| Formula | Case | Method | Remark | Shortest bond from adsorbate N to surface Ta [Å] |
|---|---|---|---|---|
| NEt3 adsorbed on bare θ-TaN(0001), ending in Ta | molecular adsorbate, areal density 1.12 nm⁻² | rev-vdW-DF2 | the surface is metastable, as it has a lower form | 2.48 |